Computed values

CeZr2O6 (Immm) by r²SCAN+rVV10 -> crystallographic density D_x 6.61 g/cm3, energy above the lowest-energy combination of other phases 64 meV per atom, E_coh 7.44 eV per atom
wurtsalt ZnZrN2 (P3m1) by DFT-r2SCAN -> crystallographic density D_x 6.24 g/cm3, energy above the lowest-energy combination of other phases -57 meV per atom, E_coh 5.31 eV per atom
Sr(ClO4)2 (P4/nnc) by r²SCAN+rVV10 -> crystallographic density D_x 2.67 g/cm3, E_coh 3.25 eV per atom; vs expt.: Sr(ClO4)2 (phase not stated): density = 3 g/cm³ (298 K)
orthorhombic PaSi (Cmcm, #63) by DFT-r2SCAN -> crystallographic density D_x 10.10 g/cm3, E_coh 5.98 eV per atom, density of states at the Fermi energy 1.563 per eV per atom
orthorhombic AuTiTe5 (Cmcm, #63) by r²SCAN+rVV10 -> crystallographic density D_x 6.87 g/cm3, energy above the lowest-energy combination of other phases 27 meV per atom, E_coh 3.40 eV per atom, density of states at the Fermi energy 0.18 per eV per atom
BaAlSi (P-6m2) by DFT-r2SCAN -> crystallographic density D_x 3.82 g/cm3, energy above the lowest-energy combination of other phases -30 meV per atom, E_coh 3.90 eV per atom, density of states at the Fermi energy 0.46 per eV per atom
tetragonal Hf2PdH2 (I4/mmm, #139) by DFT-r2SCAN -> crystallographic density D_x 12.40 g/cm3, energy above the lowest-energy combination of other phases 43 meV per atom, E_coh 4.85 eV per atom, density of states at the Fermi energy 0.71 per eV per atom
La3Pt (Cmcm) by DFT-r2SCAN -> crystallographic density D_x 7.99 g/cm3, E_coh 5.03 eV per atom
B2 sodium chloride by r²SCAN+rVV10 -> crystallographic density D_x 2.39 g/cm3, energy above the lowest-energy combination of other phases 153 meV per atom, E_coh 3.22 eV per atom; vs expt.: NaCl (Fm-3m): cohesive energy = 3.19 eV per atom; NaCl (rock salt, Fm-3m): density = 2.2 g/cm³ (290 K)
tetragonal TaMoSe (P4/nmm, #129) by r²SCAN+D4 -> crystallographic density D_x 10.65 g/cm3, energy above the lowest-energy combination of other phases 161 meV per atom, density of states at the Fermi energy 0.53 per eV per atom
FeB-type YCu (Pnma) by DFT-r2SCAN -> crystallographic density D_x 5.89 g/cm3, energy above the lowest-energy combination of other phases -39 meV per atom, E_coh 4.25 eV per atom, density of states at the Fermi energy 0.62 per eV per atom
ilmenite-type CuVO3 (R-3, #148) by DFT-r2SCAN -> crystallographic density D_x 5.47 g/cm3, E_coh 5.33 eV per atom